First-principles data

Crystal  Space group  Case  Theory  Remark  Result
tetragonal ordered InP0.6As0.4  No. 119  -0.5% uniaxial strain along [100]  GFN1-xTB (tight binding)  -  volume 27 Å³ per atom
orthorhombic TaTiRu2Co2  No. 44  -4.5% biaxial strain in the (010) plane  r2SCAN meta-GGA  -  density of states within about 0.2 eV of the Fermi level 1.152 states/eV per atom; energy relative to the unstrained cell 76.36 meV/atom; mean in-plane stress, positive in tension -20.75 GPa
orthorhombic BaTiO2S  No. 25  -1.6% biaxial strain in the (010) plane  DFT-LDA  -  calculated band gap 1.3 eV
orthorhombic Ag3Cu3Sn2  No. 25  -  PBEsol+D3  doubtful: it includes the strain energy of another functional's geometry  formation energy 0.0 eV per atom